DFT results

[DFT-r2SCAN] (010)-oriented CoCu4Al5 surface (C2/m, #12), 8.0-Å-thick slab: workfunction = 4.8 eV
[HISS] Mo (Im-3m), Sr substituting for Mo, 6.25% Sr: DOS near E_F (about ±0.4 eV) = 0.477 states/eV per atom